First-principles data

compound	space group	system	method	net spin on the atom (in its Voronoi cell) [electrons]
silicon (Si)	-	substitutional aluminum paired with cobalt in an interstitial position, charge 0, spin 1, about C3v symmetry, nucleus: Si with 4 Si at 2.34 to 2.39 Å and 1 Co at 2.47 Å, 2.47 Å from the atom with the most spin, mean of 3 alike	PBEsol on HSE06 geometries	0.023
beta-Si3N4	P63/m	vacancy of Si next to interstitial O, charge +3, spin 1/2, about C1 symmetry, nucleus: Si with 4 N at 1.71 to 1.89 Å, 2.91 Å from the atom with the most spin	r2SCAN on HSE06 geometries	0.011